gaseous Rh(OMe), name: methoxorhodium by ωB97M-V//ωB97X-D3(BJ) => ground state multiplicity M 3
gaseous HfCl2(NH2)2⁺, doublet, cation of: diamidodichlorohafnium by ωB97X-D3(BJ) => Hf–Cl distance (center to ligand) 2.298 Å, Hf–N distance (center to ligand) 2.077 Å, Cl–Hf–Cl interatomic angle 124 deg, bond angle ∠(Cl–Hf–N) 111 deg, N–Hf–N interatomic angle 81 deg
underdense amorphous InGaZnO4 of density 5.24 g/cm³, O atom (bonded to 2 Ga and 1 Zn; 3.43 Å from the defect) at interstitial H (charge -1; as a hydroxyl; nearest metals Ga at 2.4 Å, Zn at 2.5 Å, Ga at 2.6 Å, Zn at 2.6 Å and Zn at 3.0 Å) by LAK on r2SCAN geometries (remark: such values missed their lab check; a learned potential made the glass; metals trap two of the electrons, and in HSE06 such forms are almost never as stable as charge +1; includes a lasting rearrangement of the glass) => oxygen-17 quadrupolar coupling C_Q -3.75 MHz
bimolecular surface reaction of IrF6 and Si(CH3)3 adsorbates to IrF5 and SiF(CH3)3 adsorbates on the (111) face of iridium by r2SCAN+rVV10//rev-vdW-DF2 (remark: this method puts whole depositions too far uphill) => ΔE of reaction with adsorbates at infinite separation -1.34 eV
amorphous HfO2 surface with an OH density of 6.7 nm⁻², reaction Hf(NMe2)4 → Hf(NMe2)3* + NMe2* (Hf(NMe2)4 = tetrakis(dimethylamido)hafnium), 1.19 nm² cell, gas at 10 Pa by transition-state theory on ωB97M-V//r2SCAN+rVV10 (remark: r2SCAN+rVV10 missed its lab check on sticking probabilities; crowded by its periodic images; includes a rearrangement of the surface; one patch of a glass that a learned potential made; the product can fall back, so it assumes a further step that takes 1 s; with estimated vibrations) => log10 of the site-normalised net rate (s⁻¹) at 150 °C, parallel reactions not considered -11.0, log10 of the site-normalised net rate (s⁻¹) at 250 °C, parallel reactions not considered -9.1, log10 of the site-normalised net rate (s⁻¹) at 350 °C, parallel reactions not considered -10.3, log10 of the site-normalised net rate (s⁻¹) at 450 °C, parallel reactions not considered -11.7
Sc2O3 in the amorphous state, reaction Sc-O + H2O → Sc-OH + H-O of one molecule with one Sc-O bond, at one 2.14 Å bond picked as typical, with the attacked Sc bonded to 6 O, and the leaving O to 4 Sc at angles of 97°, 98° and 118° to the bond, with the molecule beside it, before it reacts by r2SCAN+rVV10 (remark: a learned potential made the glass; other bonds change too) => net atomic charge on the attacked Sc (Bader) 2.06 e, net atomic charge of the leaving O from Bader analysis -1.39 e, net Bader charge on the reacting molecule's O -1.35 e, q_Bader(transferred H) 0.62 e
molybdenum (111) surface with adsorbed CO, 1.2 nm² cell by rev-vdW-DF2 => work function for an areal density of 7.5 adsorbates per nm² 5.81 eV, Δq_Bader per adsorbate (mean, negative for electron gain) at 7.5 nm⁻² -0.86 e, work function for an areal density of 9.2 adsorbates per nm² 5.99 eV, Δq_Bader per adsorbate (mean, negative for electron gain) at 9.2 nm⁻² -0.75 e, work function for an areal density of 11.6 adsorbates per nm² 6.10 eV, Δq_Bader per adsorbate (mean, negative for electron gain) at 11.6 nm⁻² -0.60 e
amorphous In-Ga-Zn oxide (In:Ga:Zn = 4:1:1), H atom (neighbours In at 1.80 Å (which has 4 O), In at 2.35 Å (4 O); nearest O at 2.66 and 2.70 Å) at an O vacancy holding one H (charge 0; as H on metal; the missing O was bonded to 3 In and 1 Ga; nearest metals In at 2.1 Å, In at 2.4 Å, Ga at 2.6 Å, In at 3.0 Å and In at 3.0 Å) by LAK on r2SCAN geometries (remark: not checked against measurements; a learned potential made the glass; this form is never the stable one in HSE06) => A_iso(¹H) 50.7 MHz, principal value of A(¹H) with the smallest magnitude 47.9 MHz, middle eigenvalue of the ¹H hyperfine matrix (ordered by magnitude) 48.9 MHz, ¹H hyperfine interaction along the principal axis of strongest coupling 55.3 MHz
SiHI* → SiI* + H* on the Si-terminated NbSi2(10-12) surface by harmonic transition-state theory on r2SCAN+rVV10//rev-vdW-DF2 (remark: the same calculation in rev-vdW-DF2 missed its lab check on barriers) => decadic logarithm of the forward rate coefficient in s⁻¹ at 200 °C 13.0, decadic logarithm of the forward rate coefficient in s⁻¹ at 300 °C 13.1, decadic logarithm of the forward rate coefficient in s⁻¹ at 400 °C 13.1
gas-phase oxidative addition WCp2 + H2O → WHCp2(OH) by ωB97X-D3(BJ) => activation entropy ΔS‡ at 298 K and 1 bar for the singlet pathway from isolated reactants -169.3 J/(mol K), ZPE correction to the singlet barrier height measured from the isolated reactants 3.0 kJ mol⁻¹
charge-compensated Ga/Sc co-doped polar orthorhombic Hf0.5Zr0.5O2 (Pca2_1) with Ga on 3.12% and Sc on 3.12% of cation sites and vacancies on 1.56% of O sites, stress-free, one quasi-random Hf15Zr15GaScO63 cell, uniform polarization reversal with the polar and spacer layers swapping roles by DFT (r2SCAN) (remark: not checked against measurements; another path to the same state is lower) => transition-state energy for polarization switching, relative to the initial polar state 75.0 meV per formula unit
the gas-phase protolysis MoCl4 + CH3OH → Mo(CH3O)Cl3 + HCl by ωB97X-D3(BJ) => entropy of reaction at 298 K and 1 bar 5.5 J/(mol K), zero-point energy difference (products minus reactants) -10.6 kJ mol⁻¹
the gas-phase reaction WOBr3 → WBr3 + O by rev-vdW-DF2//PBE0-D3(BJ) (remark: not checked against measurements) => ΔH_298K of reaction 741.3 kJ mol⁻¹
reaction Ru(EtCp)(dmpd)* + H* → Ru(EtCp)* + Hdmpd* on Ru(0001) precovered with 10.1 H per nm², 1.59 nm² cell, Hdmpd: 2,4-dimethyl-1,3-pentadiene, dmpd: 2,4-dimethylpentadienyl by harmonic transition-state theory on optB88-vdW//rev-vdW-DF2 (remark: the same calculation in rev-vdW-DF2 missed its lab check on clean surfaces' barriers; the barrier may be too high, as the path starts above the reactants' lowest state; the search may have missed a lower arrangement of the layer; the path may rise further; only an estimate, as no saddle converged; may be too fast, as any rise to the separated fragments isn't counted) => log10 of the site-normalized forward rate constant in s⁻¹ at unit coverages, 200 °C -0.2, log10 of the site-normalized forward rate constant in s⁻¹ at unit coverages, 300 °C 2.2, log10 of the site-normalized forward rate constant in s⁻¹ at unit coverages, 400 °C 3.9
otherwise H-terminated GaN(0001), reaction Cl* → Cl(g) (desorption of a radical) at a surface Ga atom, H on three top atoms in four, a neighbouring Ga bears H, 1.05 nm² cell by ωB97M-V//r2SCAN+rVV10 (remark: not checked against measurements) => ΔE_des 4.81 eV
diamond cubic Si, Si_i-In_Si, charge +1 by DFT (r2SCAN) (remark: such values missed their lab check; one k-point can split like atoms by about 0.3 eV; the frozen core may make Si's shifts 10 to 20% too large) => Si 2p binding energy shift relative to defect-free bulk in the initial-state approximation (single atom 1.2 Å from the defect centre) 1.22 eV, initial-state contribution to the Si 2p XPS binding-energy shift from the pristine crystal, averaged over 3 atoms 2.3 Å from the defect centre 0.50 eV, initial-state contribution to the Si 2p XPS binding-energy shift from the pristine crystal, averaged over 3 atoms 3.4 Å from the defect centre 0.56 eV, Si 2p binding energy shift relative to defect-free bulk in the initial-state approximation (single atom 3.7 Å from the defect centre) 0.22 eV, initial-state Si 2p core-level binding-energy shift relative to the perfect crystal (single atom 3.9 Å from the defect center, lower value of the 2 inequivalent sites at that distance) 0.35 eV, Si 2p BE(defective) − BE(pristine), initial state only, 3-atom mean for the higher-valued of 2 kinds of site at 3.9 Å from the defect centre 0.46 eV